Simulation summary

α-GaN, Al_i center, direction-averaged, defect charge +3, carrier-phonon scattering not included; r²SCAN + T-matrix and Boltzmann transport (remark: this method missed its lab check on dopants that give free carriers; the defect's scattering is probably a little low); lattice thermal conductivity at 300 K (1e17 defects/cm³) 239 W/(m K); lattice thermal conductivity at 300 K (1e18 defects/cm³) 229 W/(m K); lattice thermal conductivity at 300 K (1e19 defects/cm³) 172 W/(m K); lattice thermal conductivity at 300 K (1e20 defects/cm³) 76.7 W/(m K)